Calculations on a (11$\bar{2}$0)-cut slab of InTi$_{2}$N (slab thickness of about 9 Å, surface indexed in the ordered cell) with MS1 yield an average DOS within approximately ±0.2 eV of the Fermi level of 0.512 states/eV per atom.